We ran PBEsol on the (100) surface of TiSi (Cmmm) (10.9 Å film) and found that its DOS within ~0.2 eV of EF is 0.638 states/eV per atom.
We ran r2SCAN+rVV10 on LaRhGe₃(100) (I4mm) (4.4 Å slab) and found that its DOS within ~0.2 eV of EF is 0.642 states/eV per atom.
When phosphorus incorporated on the selenium sublattice in 1T-TiSe₂ (12.5% P-doped) is calculated with TPSS, the DOS within ~0.4 eV of EF is 0.298 states/eV per atom.
We ran PBE on Cd₄SeTe₃(112̄0) (R3m) (9.2 Å slab) and found that its average nearest-neighbor distance ⟨dNN⟩ is 2.753 Å, its z_max − z_min of the slab's atomic positions is 7.577 Å and its minimum nearest-neighbour distance is 2.626 Å.
We ran SevenNet-0 (machine-learned potential) on a neutral interstitial boron atom in CoNi₃Al₄ (Im3̄m) (32 atoms per supercell, pure elements as reference) and found that its E_f is 2.04 eV.
We ran LDA on a neutral Se vacancy (next to 2 Mo and 1 Ta) in TaWMo2Se8 (Pmm2) (24-atom cell, from the pure elements) (remark: doubtful: it includes the strain energy of another functional's geometry) and found that its E_f is 3.01 eV.
When lead incorporated on the indium sublattice (site 2 of 2) in ε-InSe (1 in every 16 substituted) is calculated with PBE+D3(BJ), the ΔE_sub is 1.14 eV.
We ran WC on La₃Y₃Nb₂O₁₄ (C2) (remark: doubtful) and found that its electron effective mass is 1.59 m0.
We ran LDA on Sn₂Ge₂CSi₇ (Cm) (remark: doubtful: it includes the strain energy of another functional's geometry) and found that its formation energy per atom is 0.26 eV per atom.
When a neutral cadmium vacancy in CdZnO₂ (Cm) (biaxial ε∥ = +3%, (101̄0) plane in the ordered lattice's basis, cell size 36 atoms) is calculated with PBE, the total spin magnetic moment of the cell is 1.927 μ_B and the maximum local spin moment is 0.277 μ_B.
We ran PET-OMat-S (machine-learned potential) on GaAl₂(001) (I4/mmm) (17.6 Å slab) and found that its specific surface energy is 0.84 J/m^2.
When Al2TaNbO8 (Cmmm) is calculated with PBEsol, the hole effective mass (harmonic mean over directions) is 1.640 m0 and the mixing enthalpy with respect to Cmmm AlNbO₄ and Cmmm AlTaO₄ is 0.246 meV per atom.
We ran PBE+D3(BJ) on hexagonal GaTe (P6₃/mmc) and found that its DOS within ~0.2 eV of EF is 0.020 states/eV per atom.
We ran r2SCAN on a neutral Be vacancy in BeO (P42/mnm) (32-atom cell) and found that its average outward displacement of the defect's nearest neighbors is 0.142 Å and its max. displacement of host atoms is 0.168 Å.
When AuAg₃(0001) (P6₃/mmc) (7.1 Å slab) is calculated with EAM (force field), the specific surface energy is 0.94 J/m^2.
We ran PBE+D3(BJ) on Tl₃Ag (Fm3̄m) and found that its volume per atom is 26.3 A^3/atom.